1. TiW2MoS8 (Pmm2): GFN1-xTB (tight binding) (remark: without LO-TO splitting) highest-frequency Γ mode without LO–TO splitting 430 1/cm
2. Ba2ZrNbO6 (Fm-3m): GGA-PBE heat of formation -3.09 eV atom⁻¹
3. orthorhombic Pb2SnTiO6 (Pmm2): r²SCAN heat of formation -2.05 eV atom⁻¹
4. hexagonal TaMoSe4 (P-6m2): rev-vdW-DF2 theoretical density 7.707 g/cm3, mean nearest-neighbour distance 2.573 Å, lattice constant a 3.377 Å, c lattice constant 12.93 Å, average nearest-neighbor distance at the 3-coordinate Se site 2.573 Å
5. trigonal LiBSe2 (P3m1), (0001) biaxial strain, ε∥ = +3%, ε⊥ = 0: MACE-MPA-0 (machine-learned potential) energy difference ΔE with respect to the unstrained lattice 9.817 meV per atom, average in-plane stress (tensile positive) 2.678 GPa
6. VPtNi (C2/c), +2.4% biaxial strain in the (001) plane: SevenNet-0 (machine-learned potential) V/N 13.4 Å³/atom
7. tetragonal ordered Hf0.25Ti0.25Zr0.5O2 (P-42m), under uniaxial strain of -1% in the [001] direction: optB88-vdW energy difference ΔE with respect to the unstrained lattice 1.142 meV per atom, σ_uniaxial (tensile > 0) -3.189 GPa
8. tetragonal ordered PbHf0.5Zr0.5O3 (P4/mmm), under 9 GPa pressure: GGA-PBEsol (remark: without LO-TO splitting) highest-frequency Γ mode without LO–TO splitting 828 1/cm
9. hexagonal NbSiC2 (P6_3mc), with the lattice vectors of TiSiC2: GGA-PBE DOS near EF (about ±0.2 eV) 0.371 states/eV per atom
10. rhombohedral ordered Sn0.2Si0.8C (R3m): GGA-PBEsol V/N 11.4 Å³/atom
11. monoclinic ordered Zr0.25Ti0.75Si (Pm): DFT-LDA DOS near EF (about ±0.2 eV) 0.308 states/eV per atom
12. triclinic ordered Si2.75Ge0.25N4 (P1), under uniaxial strain of +2% in the [001] direction, other dimensions fixed: r²SCAN computed electronic band gap 4.81 eV
13. 6H-SiC (P6_3mc), P63mc configuration 1 prior to optimization: GGA-PBEsol ΔE (vs. P3m1 phase) -0.12 meV per atom
14. Ag3In3N2Bi2 (P4mm): GGA-PBEsol V/N 20.6 Å³/atom
15. SiC7 (P-43m), +2.4% biaxial strain in the (001) plane: GGA-PBE (remark: without LO-TO splitting) highest-frequency Γ mode without LO–TO splitting 1173 1/cm
16. Mo3Mn3IrPt (Pm), +4.5% biaxial strain in the (001) plane: DFT-LDA longest Mo–neighbour distance in the first coordination sphere 3.073 Å, lattice strain perpendicular to the (001) planes -3.563 %